r2SCAN + harmonic transition-state theory gives a Si dangling bond (backed by three Si, a centre of the Pb family) near the interface of Si(001) surface covered with SiO$_{2}$ (0.9 Å into the Si from interface 1, total charge +1, reaction: Si-H + H on an anion → bare Si + H2) (remark: one path at one site in one model; the H2 is bound to the site; may include a change elsewhere in the stack; the reactants have a lower arrangement; only H's modes are counted; no tunnelling; the same calculation in HSE06 missed its lab check) a forward kinetic isotope effect, k$_{H}$/k$_{D}$, at 125 °C of 5.0 and a forward kinetic isotope effect, k$_{H}$/k$_{D}$, at 400 °C of 2.8.

r2SCAN + harmonic transition-state theory gives a C dangling bond (backed by three Si, a C adatom over a second-layer C) near the interface of SiO2 on the polar faces of 4H-SiC (0.5 Å into the amorphous SiO2 from interface 1, the Si face, (0001), of 4H-SiC against SiO2, total charge 0, reaction: C• + H2 → C-H + H) (remark: one path at one site in one model; the released atom ends up bonded, not free; only H's modes are counted; no tunnelling; the same calculation in HSE06 missed its lab check) a forward kinetic isotope effect, k$_{H}$/k$_{D}$, at 125 °C of 3.7, a forward kinetic isotope effect, k$_{H}$/k$_{D}$, at 400 °C of 2.6, a k$_{r}$,H/k$_{r}$,D at 125 °C of 6.4 and a k$_{r}$,H/k$_{r}$,D at 400 °C of 3.0.

r2SCAN + harmonic transition-state theory gives Si dangling bond with two Si and one O back bonds near the interface of Si(001) with a HfO$_{2}$/SiO$_{2}$ stack (0.6 Å into the Si from interface 1, the upper (001) face of Si against SiO2, total charge 0, reaction: Si• + H2S → Si-SH + H) (remark: one path at one site in one model; the released atom ends up bonded, not free; more than one step, with one saddle converged; only H's modes are counted, with one too many at the saddle; no tunnelling; not checked against measurements) a forward kinetic isotope effect, k$_{H}$/k$_{D}$, at 125 °C of 0.7, a forward kinetic isotope effect, k$_{H}$/k$_{D}$, at 400 °C of 0.8, a k$_{r}$,H/k$_{r}$,D at 125 °C of 0.8 and a k$_{r}$,H/k$_{r}$,D at 400 °C of 0.9.